C14H12N4O4 in Pc by r2SCAN+rVV10 → energy above hull 318 meV/atom, cohesive energy 5.05 eV/atom, density 1.49 g/cm³
CaAlNpO6 in P-31c by r2SCAN meta-GGA → formation energy -2.97 eV/atom
Ba₆BiPo₂I₃ in C2/m by r2SCAN+rVV10 → volume 44.2 Å³/atom
C₇H₁₅NO₅ in P2₁ by r2SCAN+rVV10 → mean Bader basin volume (C) 6.8 Å³, mean Bader basin volume (H) 4.2 Å³, mean Bader basin volume (O) 16.1 Å³, mean Bader basin volume (N) 10.3 Å³